{"formula": "Zn2SnSbAsTe", "sg": "P3m1", "xc": "r2SCAN+rVV10", "E_form [eV/atom]": -0.2}
{"formula": "Mn2Zn3Sb4", "sg": "P-4m2", "xc": "r2SCAN+rVV10", "E_form [eV/atom]": 0.1}
{"formula": "VPdSi", "sg": "Pnma", "xc": "r2SCAN", "E_form [eV/atom]": -0.6}
{"formula": "BaB3C2N", "sg": "C2", "xc": "r2SCAN", "E_form [eV/atom]": -0.7}